DFT results

AlIn2As2Sb (space group P1), neutral V_As defect (site 3 of 4), pure-element reservoirs, 24-atom supercell / DFT-r2SCAN / defect formation energy 2.39 eV
YTi2Pd9 (space group P4/mmm), neutral Y-on-Pd antisite (site 3 of 4), 24-atom cell, from the pure elements / r2SCAN+SOC (remark: doubtful: it includes the strain energy of another functional's geometry) / defect formation energy 2.08 eV
CuScCaS2Te (space group Cmcm), neutral V_Ca defect, pure-element reservoirs, 36-atom supercell / GAM (remark: doubtful: it includes the strain energy of another functional's geometry) / defect formation energy 2.47 eV
TaHfSe2Te2 (space group P-1), neutral V_Te defect (next to 1 Hf and 2 Ta), pure-element reservoirs, 24-atom supercell / HSE06+D3(BJ) (remark: doubtful: it includes the strain energy of another functional's geometry) / defect formation energy 2.61 eV
ZnHgCd2Te4 (space group Pm), neutral Hg_Te defect (next to 1 Cd, 1 Hg and 2 Zn), pure-element reservoirs, 32-atom supercell / DFT (LDA) (remark: doubtful: it includes the strain energy of another functional's geometry) / defect formation energy 2.27 eV
Al5PSb4 (space group I-4), neutral V_Sb defect, pure-element reservoirs, 40-atom supercell / DFT-HSE06 (remark: doubtful: it includes the strain energy of another functional's geometry) / defect formation energy 3.90 eV
RhIrTiMg (space group F-43m), neutral Ir_Mg defect, pure-element reservoirs, 32-atom supercell / DFT-HSE06 (remark: doubtful: it includes the strain energy of another functional's geometry) / defect formation energy 2.98 eV
Ga2AlP2As (space group P3m1), neutral Al vacancy (next to 1 As and 3 P), 36-atom cell, from the pure elements / DFT-HSE06 (remark: doubtful: it includes the strain energy of another functional's geometry) / defect formation energy 5.55 eV
SrNb7O9 (space group P4/mmm), neutral Nb vacancy (site 2 of 3), 34-atom cell, from the pure elements / MS1 (remark: doubtful: it includes the strain energy of another functional's geometry) / defect formation energy 2.72 eV
HgK2Cs2As2 (space group R-3m), neutral V_As defect, pure-element reservoirs, 28-atom supercell / r2SCAN+D3(BJ)-ATM / defect formation energy 2.25 eV
Zn3Rh2Y (space group P6/mmm), neutral V_Rh defect, pure-element reservoirs, 36-atom supercell / GAM (remark: doubtful: it includes the strain energy of another functional's geometry) / defect formation energy 1.72 eV
WNbSiC3 (space group P3m1), neutral Nb_Si defect, pure-element reservoirs, 24-atom supercell / DFT-PBEsol / defect formation energy 0.37 eV
In6TeS2Se3 (space group Cm), neutral Te_S defect (site 2 of 2), pure-element reservoirs, 36-atom supercell / rVV10 / defect formation energy 0.76 eV
NiRh5Mg2B2 (space group P4/mbm), neutral V_Ni defect, pure-element reservoirs, 40-atom supercell / DFT-HSE06 (remark: doubtful: it includes the strain energy of another functional's geometry) / defect formation energy 1.82 eV
Sc5RhAu4 (space group P4/mmm), neutral Au vacancy (14-fold site), 40-atom cell, from the pure elements / SevenNet-0 (machine-learned potential) / defect formation energy 1.55 eV
SnV2Ti (space group P42/mmc), neutral Sn_Ti defect, pure-element reservoirs, 32-atom supercell / DFT-r2SCAN / defect formation energy 1.12 eV